| formula | symmetry | case | method | remark | result |
|---|---|---|---|---|---|
| hydrogen-passivated silicon (110) surface outside the reaction site | - | reaction GeCl2(g) → GeCl2* (addition to dangling bonds; the Ge atom bridges the two sites) at two bonded surface atoms (bare Si and bare Si), 1.25 nm² slab cell | r²SCAN+rVV10 | - | newly formed Ge-Si bond length in the product (shorter of two) 2.42 Å; d(Ge–Si) in the product (longer of the two new bonds) 2.42 Å |
| AlH₃F adsorbed on the Al-terminated Al₃Ti(110) surface | - | - | optB88-vdW//rev-vdW-DF2 | the same calculation in rev-vdW-DF2 missed its lab check; some starts fell apart, so it may be short-lived | reaction energy of formation from solid aluminum, gaseous HF and gaseous H₂ -2.51 eV |
| initially bare Mo(100), after adsorbing 7.6 N per nm² | - | removal of one surface atom as Mo(g), 0.79 nm² cell | RPBE//r²SCAN+rVV10 | not checked against measurements; an upper bound; r2SCAN+rVV10's magnetism here may be an artefact | ΔE_removal at the most favorable site found, with any ligands drawn from the surface 5.70 eV |
| free-standing α-PbO₂-type (Pbcn) TiO₂(110) slab with 2 cation layers | - | orientation given in the axes of a 4.5 × 5.5 × 4.9 Å cell, both faces clean | r²SCAN+rVV10 | not checked against measurements | avg. bond length (cation layer no. 1 from the surface, top/bottom avg.) 1.899 Å |
| wurtzite zinc oxide | - | La at the Zn position, q = +1 | HSE | - | La self-force constant along the softest principal axis 14.1 eV/Å²; on-site IFC of La (intermediate axis) 16.7 eV/Å²; on-site IFC of La (stiffest axis) 16.7 eV/Å² |
| low quartz (silica) | - | Li in an interstitial position, total magnetic moment 1 μB for q = 0 and 0 μB for q = -1 | r²SCAN | one charge is never the lowest (negative U); one vibration describes it poorly; such barriers missed their lab check, and real ones can be far lower | classical electron-capture energy barrier from the crossing of the configuration-coordinate curves, initial charge 0 1.97 eV |
| copper (Cu) | Fm3̄m | foreign Ru atom on the (111) crystal face, unreconstructed stepped (332) surface with 11.7 Å wide terraces separated by close-packed, {111}-microfaceted B steps, one Ru every 7.6 Å along the step direction | r²SCAN+rVV10 on rescaled PBEsol geometries | not checked against measurements; relaxed with another moment than this method's | energetic preference for the best step site over the best terrace site (positive for accumulation at steps) 0.26 eV; change in step energy per unit length on moving Ru from the terrace to the step -34 meV/Å; base-10 logarithm of the occupation of the most favourable step site relative to the most favourable terrace site (dilute Boltzmann approximation, 25 °C) 4.4; base-10 logarithm of the occupation of the most favourable step site relative to the most favourable terrace site (dilute Boltzmann approximation, 200 °C) 2.8; base-10 logarithm of the occupation of the most favourable step site relative to the most favourable terrace site (dilute Boltzmann approximation, 400 °C) 1.9 |
| the gas-phase reaction GaMe2(OiPr) → GaMe(OiPr) + Me | - | - | a collision-limit estimate on ωB97M-V//PBE0-D3(BJ) | not checked against measurements | log10 of the upper limit to the high-pressure-limit rate constant (s⁻¹) at 200 °C -16.6; log10 of the upper limit to the high-pressure-limit rate constant (s⁻¹) at 300 °C -10.5; log10 of the upper limit to the high-pressure-limit rate constant (s⁻¹) at 400 °C -6.3 |
| coincidence interface of Cu(001) with TiN(001) | - | periodic interface cell with 13:9 surface cells, 33.7° between the lattices, TiN strain 1.5% × 1.5% | r²SCAN | an idealized interface | minimum interfacial Cu-N distance 1.99 Å; minimum interfacial Cu-Ti distance 2.67 Å |
| Sr₂PbGe₂ | Cmmm | crystal structure from r2SCAN, cell edges a, c, b in order of increasing length | r²SCAN+SOC | - | (ρ₀λ)_a, constant mean free path 21.5 ×10⁻¹⁶ Ω m²; ρ₀λ product along b (constant mean free path approximation) 37.0 ×10⁻¹⁶ Ω m²; resistivity–mean free path product for transport along c, constant-λ approximation 25.3 ×10⁻¹⁶ Ω m²; ρ·λ (constant-MFP model, with ρ taken as 3/Tr σ) 26.5 ×10⁻¹⁶ Ω m² |
| amorphous HfO₂ after F-for-OH substitution at 1.7 nm⁻², from an initial OH coverage of 6.7 nm⁻² | - | reaction OH(surface) + HF(g) → F(surface) + H2O(g), lateral cell area of 1.20 nm² | rev-vdW-DF2//r²SCAN+rVV10 | not checked against measurements; one patch of a glass that a learned potential made | mean ΔE_rxn from zero up to this coverage -0.59 eV; coverage-averaged reaction energy, 0.8 nm⁻² → this coverage -0.47 eV |
| gas-phase dissociation InMe(OiPr) → InMe + OiPr | - | - | ωB97M-V//ωB97X-D3(BJ) | not checked against measurements | bond dissociation energy (BDE) at 0 K 1.89 eV |